Simulation summary

At the r²SCAN level, Y<sub>3</sub>ScP<sub>4</sub> (space group P2/c, No. 13) shows a per-atom electron population of the occupied Y(4d) states of 2.0, a per-atom electron population of the occupied Sc(3d) states of 1.7, a per-atom electron population of the occupied P(3p) states of 4.0 and a DOS-weighted average of E − E<sub>F</sub> over occupied P 3p states of -2.28 eV.
According to r²SCAN, MgTiRhZn (space group P4mm, No. 99) has an avg. Bader vol. (Mg) of 6.0 Å³, an avg. Bader vol. (Ti) of 10.1 Å³, an avg. Bader vol. (Rh) of 24.8 Å³ and an avg. Bader vol. (Zn) of 21.9 Å³.